Calculations on Mn3NF12 in Im-3m with PBE+U yield a cell parameter a of 7.644 angstrom.
Calculations on Zr3TaAl2C2 in P3m1 (-1.5% uniaxial strain along [0001]) with GGA-PBE yield an atomic volume of 16 Å^3/atom.